Simulation summary

CdInSbS (R3m), (11-20) surface, 4.4 Å film by HSE06 => valence band maximum below the vacuum level 5.8 eV